Calculated properties

Calculations on the gas-phase reaction Zn(iPr-amd)(C2H5) → Zn(C2H5) + iPr-amd (iPr-amd: N,N'-diisopropylacetamidinate) with optB88-vdW//PBE0-D3(BJ) (remark: not checked against measurements) yield a ΔH_rxn at 298 K of 321.2 kJ mol⁻¹.

Calculations on the gas-phase reaction Al(CH3CH(CH2)CH3)2(dmap) → Al(dmap) + CH3CH(CH3)CH2CH2CH(CH3)CH3 (dmap: 1-dimethylamino-2-propoxide) with PBE0-D3(BJ) (remark: not checked against measurements) yield a ΔH_rxn at 298 K of 144.0 kJ mol⁻¹ and a molar reaction entropy at 298 K, 1 bar of 198 J/(mol K).

With PBE0-D3(BJ)//ωB97X-D3(BJ), we obtain for the gas-phase protolysis Al(CH3CH(CH3)O)(CH3)2 + HCOOH → Al(CH3CH(CH3)O)(HCOO)(CH3) + CH4 a heat of reaction ΔH at 298 K of -197.3 kJ mol⁻¹.

Calculations on the gas-phase reaction AlEt2Cl + H2O → AlEt2(OH) + HCl with ωB97M(2)//PBE0-D3(BJ) (remark: not checked against measurements) yield a heat of reaction at 298 K (ΔH, negative if exothermic) of 30.8 kJ mol⁻¹.

With ωB97M-V//PBE0-D3(BJ), we obtain for the gas-phase reaction LaF3 + H2O → LaF2(OH) + HF (remark: not checked against measurements) a heat of reaction at 298 K (ΔH, negative if exothermic) of 61.2 kJ mol⁻¹, a reaction Gibbs free energy at 298 K and 1 bar of 59 kJ mol⁻¹, a reaction Gibbs free energy at 500 K and 1 bar of 58 kJ mol⁻¹ and a reaction Gibbs free energy at 700 K and 1 bar of 55 kJ mol⁻¹.

Calculations on the gas-phase reaction AlH2(EtCp) → AlH(EtCp) + H with CCSD(T)//PBE0-D3(BJ) (remark: not checked against measurements) yield a ΔH_rxn at 298 K of 336.0 kJ mol⁻¹.

Calculations on the gas-phase abstraction Si(CH3)3(N(CH3)2) + CH3 → Si(CH3)3(N(CH2)(CH3)) + CH4 with PBE0-D3(BJ)//ωB97X-D3(BJ) yield a heat of reaction ΔH at 298 K of -61.7 kJ mol⁻¹.

With PW6B95-D3(BJ)//ωB97X-D3(BJ), we obtain for the gas-phase protolysis Ru(EtCp)2 + N2H4 → Ru(NH2NH)(EtCp) + EtCpH (EtCpH: 1-ethylcyclopentadiene) (remark: the same calculation in ωB97M-V missed its lab check on transition metals' reaction enthalpies) a heat of reaction ΔH at 298 K of 236.0 kJ mol⁻¹.

With PBE0-D3(BJ), we obtain for the gas-phase reaction SiH3Me + H2O → SiH3(OH) + CH4 a heat of reaction at 298 K (ΔH, negative if exothermic) of -77.9 kJ mol⁻¹ and a ΔS of reaction at T = 298 K and p = 1 bar of 0 J/(mol K).

With CCSD(T)//PBE0-D3(BJ), we obtain for the gas-phase reaction Al(OiPr)3 + H2S → Al(OiPr)2(SH) + iPrOH (remark: not checked against measurements) a heat of reaction at 298 K (ΔH, negative if exothermic) of 28.4 kJ mol⁻¹.

Calculations on the gas-phase ligand exchange IrCl3 + BH3 → IrHCl2 + BH2Cl with ωB97M-V//ωB97X-D3(BJ) (remark: not checked against measurements; strong spin-orbit coupling is left out) yield a heat of reaction ΔH at 298 K of -128.6 kJ mol⁻¹, a molar Gibbs energy change on reaction at 100 °C and a pressure of 1 bar of -133.6 kJ mol⁻¹, a molar Gibbs energy change on reaction at 200 °C and a pressure of 1 bar of -135.1 kJ mol⁻¹, a molar Gibbs energy change on reaction at 300 °C and a pressure of 1 bar of -136.5 kJ mol⁻¹ and a molar Gibbs energy change on reaction at 400 °C and a pressure of 1 bar of -138.0 kJ mol⁻¹.

With r2SCAN-D4//ωB97X-D3(BJ), we obtain for the gas-phase silylation TaCl5 + SiH4 → Ta(SiH3)Cl4 + HCl (remark: not checked against measurements) a heat of reaction ΔH at 298 K of 127.5 kJ mol⁻¹.